DFT results

According to HSE06 on r2SCAN geometries, an O atom (bonded to 1 In, 1 Ga and 1 Zn; 2.93 Å from the defect) at interstitial H (charge +1; as a hydroxyl; nearest metals Zn at 2.4 Å, In at 2.6 Å, Zn at 2.8 Å, Ga at 3.2 Å and Ga at 3.4 Å) in a-In–Ga–Zn–O with cation ratio In:Ga:Zn = 3:2:1 (remark: such values missed their lab check; a learned potential made the glass) has a ¹⁷O quadrupolar coupling constant C_Q of 5.35 MHz.

At the r2SCAN meta-GGA level, an O atom (bonded to 2 In and 2 Zn; 3.70 Å from the defect) at an O vacancy (charge +2; the missing O was bonded to 2 In and 2 Zn; nearest metals In at 2.1 Å, Zn at 2.4 Å, In at 2.5 Å, Zn at 2.7 Å and Zn at 2.9 Å) in amorphous In-Ga-Zn oxide (In:Ga:Zn = 5:1:3) (remark: such values missed their lab check; a learned potential made the glass; includes a lasting rearrangement of the glass) shows a ¹⁷O quadrupolar coupling constant C_Q of 1.58 MHz and an EFG asymmetry parameter η of 0.22.

At the r2SCAN meta-GGA level, an O atom (bonded to 4 Zn; 2.21 Å from the defect) at interstitial H (charge +1; as a hydroxyl; nearest metals Zn at 2.4 Å, Zn at 2.4 Å, Zn at 2.5 Å, Zn at 2.6 Å and Zn at 2.8 Å) in a-Ga-Zn-O (cation ratio Ga:Zn = 1:5) (remark: such values missed their lab check; a learned potential made the glass; includes a lasting rearrangement of the glass) shows a ¹⁷O quadrupolar coupling constant C_Q of 3.17 MHz and an EFG asymmetry parameter η of 0.60.

According to r2SCAN meta-GGA, an O atom (bonded to 3 In at 2.10 to 2.14 Å) in a-In–Ga–Zn–O with cation ratio In:Ga:Zn = 3:1:1 (defect-free, quenched sample 8) (remark: such values missed their lab check; a learned potential made the glass) has a ¹⁷O quadrupolar coupling constant C_Q of 4.42 MHz and an EFG asymmetry parameter η of 0.47.